amorphous In-Ga-Zn oxide (In:Ga:Zn = 1:3:6), Zn atom (neighbours O at 2.01, 2.02 and 2.06 Å; H at 1.69 Å; nearest metal Zn at 2.88 Å; 1.69 Å from the defect) at an O vacancy holding one H (charge +1; as H on metal; the missing O was bonded to 1 Ga and 3 Zn; nearest metals Zn at 1.8 Å, Zn at 1.8 Å, Zn at 2.7 Å, Zn at 2.9 Å and Ga at 2.9 Å)
functional: LAK on r2SCAN geometries
remark: such values missed their lab check; a learned potential made the glass; includes a lasting rearrangement of the glass
quadrupole coupling C_Q of ⁶⁷Zn: 23.5 MHz
field-gradient asymmetry η: 0.34

amorphous In-Zn-O with In:Zn = 1:5, Zn atom (bonded to 4 O at 1.98 to 2.19 Å), defect-free, quenched sample 3
functional: DFT (r2SCAN)
remark: such values missed their lab check; a learned potential made the glass
quadrupole coupling C_Q of ⁶⁷Zn: -17.3 MHz
field-gradient asymmetry η: 0.86

amorphous Ga-Zn oxide (Ga:Zn = 1:5), Zn atom (bonded to 4 O; 3.52 Å from the defect) at an O vacancy (charge +2; the missing O was bonded to 1 Ga and 3 Zn; nearest metals Zn at 1.8 Å, Zn at 2.1 Å, Zn at 2.3 Å, Ga at 2.5 Å and Zn at 3.2 Å)
functional: DFT (r2SCAN)
remark: such values missed their lab check; a learned potential made the glass
quadrupole coupling C_Q of ⁶⁷Zn: 21.9 MHz
field-gradient asymmetry η: 0.85